First-principles data

When a (11-20)-oriented surface of Zr3C (space group R-3m, No. 166) (9.7 Å slab) is calculated with DFT (LDA), the electronic DOS in a window of about ±0.2 eV centered on the Fermi energy is 1.202 states/eV per atom.

When a (001)-oriented surface of Ir2Pt (space group Cmcm, No. 63) (9.6 Å slab) is calculated with r2SCAN+rVV10, the electronic DOS in a window of about ±0.2 eV centered on the Fermi energy is 1.294 states/eV per atom.

We ran hybrid DFT (HSE06) on a (001)-oriented surface of HfTiBi (space group Pnma, No. 62) (9.1 Å slab) and found that its electronic DOS in a window of about ±0.2 eV centered on the Fermi energy is 0.603 states/eV per atom.

When a (100)-oriented surface of Hf3NiGe2 (space group Pnma, No. 62) (15.9 Å slab) is calculated with hybrid DFT (HSE06), the electronic DOS in a window of about ±0.2 eV centered on the Fermi energy is 0.400 states/eV per atom.

When CoNiInSb (space group P2_1, No. 4) is calculated with vdW-DF2, the electronic DOS in a window of about ±0.2 eV centered on the Fermi energy is 0.603 states/eV per atom.

When a (010)-oriented surface of Sr2AgAl (space group P2_1/m, No. 11) (7.0 Å slab) is calculated with DFT (LDA), the electronic DOS in a window of about ±0.2 eV centered on the Fermi energy is 0.755 states/eV per atom.

When the (11-20) surface of YGa3Al2 (space group P-3m1) (9.0 Å film) is calculated with hybrid DFT (HSE06) (remark: doubtful), the electronic DOS in a window of about ±0.2 eV centered on the Fermi energy is 0.511 states/eV per atom.

When a (110)-oriented surface of Fe3Pd5 (space group P4/mmm, No. 123) (7.6 Å slab) is calculated with HSEsol, the electronic DOS in a window of about ±0.2 eV centered on the Fermi energy is 0.347 states/eV per atom, the degree of spin polarisation around EF is -40.28 % and the largest on-site spin moment is 3.536 Bohr magnetons.

We ran r2SCAN+D3(BJ) on a (010)-oriented surface of Pd5CuGa6 (space group Cmmm, No. 65) (19.5 Å slab) and found that its electronic DOS in a window of about ±0.2 eV centered on the Fermi energy is 0.307 states/eV per atom.

When the (110) surface of Zr5Zn4Ga (space group P4/mmm) (8.7 Å film) is calculated with hybrid DFT (HSE06), the electronic DOS in a window of about ±0.2 eV centered on the Fermi energy is 0.630 states/eV per atom.

When a (100)-oriented surface of Ca2Pd2Ga (space group C2/c, No. 15) (4.8 Å slab) is calculated with hybrid DFT (HSE06) (remark: doubtful), the electronic DOS in a window of about ±0.2 eV centered on the Fermi energy is 0.495 states/eV per atom.

We ran hybrid DFT (HSE06) on a (110)-oriented surface of CoPt2Cu (space group P4/mmm, No. 123) (5.7 Å slab) (remark: doubtful: the cells may be in different spin or electronic states, so their differences needn't come from the stated change) and found that its electronic DOS in a window of about ±0.2 eV centered on the Fermi energy is 0.327 states/eV per atom, its degree of spin polarisation around EF is -29.04 % and its largest on-site spin moment is 2.588 Bohr magnetons.

We ran GAM on Ge3Te4 (space group C2/m, No. 12) and found that its electronic DOS in a window of about ±0.2 eV centered on the Fermi energy is 0.412 states/eV per atom.

When a (101)-oriented surface of LaY4Al5 (space group P4/mmm, No. 123) (10.6 Å slab) is calculated with HSE03+SOC, the electronic DOS in a window of about ±0.2 eV centered on the Fermi energy is 0.569 states/eV per atom.

When the (11-20) surface of ZrTi3C2S2 (space group P3m1) (6.5 Å film) is calculated with hybrid DFT (HSE06), the electronic DOS in a window of about ±0.2 eV centered on the Fermi energy is 0.352 states/eV per atom.

We ran DFT (LDA) on Y2ZrAs3 (space group I4/mmm, No. 139) and found that its electronic DOS in a window of about ±0.2 eV centered on the Fermi energy is 0.302 states/eV per atom.

When Ag2Te2Se (space group C2/m, No. 12) is calculated with mBEEF, the electronic DOS in a window of about ±0.2 eV centered on the Fermi energy is 0.518 states/eV per atom.

We ran HISS on a (100)-oriented surface of Ti2NbAl5 (space group I4/mmm, No. 139) (7.8 Å slab) and found that its electronic DOS in a window of about ±0.2 eV centered on the Fermi energy is 0.421 states/eV per atom.

We ran mBEEF on Ni6In2C (space group Fm-3m, No. 225) and found that its electronic DOS in a window of about ±0.2 eV centered on the Fermi energy is 0.630 states/eV per atom.

When a thin film exposing the (110) face of PdNiCu4 (thickness ~9 Å, Zn replacing the outermost Cu atoms) is calculated with DFT (r2SCAN) (remark: doubtful), the electronic DOS in a window of about ±0.2 eV centered on the Fermi energy is 0.350 states/eV per atom.

We ran TM on a thin film exposing the (10-10) face of Au5Al (film thickness ca. 13 Å, Miller–Bravais indices {11-20} in the hexagonal parent, Hg substitution at the outermost Au positions) and found that its electronic DOS in a window of about ±0.2 eV centered on the Fermi energy is 0.324 states/eV per atom.

When a (001)-oriented surface of YRh4Ge2 (space group P4_2/mnm, No. 136) (7.7 Å slab) is calculated with hybrid DFT (HSE06), the electronic DOS in a window of about ±0.2 eV centered on the Fermi energy is 0.618 states/eV per atom.

When a (010)-oriented surface of Zr2CoSi (space group Pmc2_1, No. 26) (5.3 Å slab) is calculated with optB88-vdW, the electronic DOS in a window of about ±0.2 eV centered on the Fermi energy is 0.954 states/eV per atom.

When the (10-10) surface of Zr3Ir2PdAl3 (space group P-62m) (6.2 Å film) is calculated with optB88-vdW, the electronic DOS in a window of about ±0.2 eV centered on the Fermi energy is 0.930 states/eV per atom.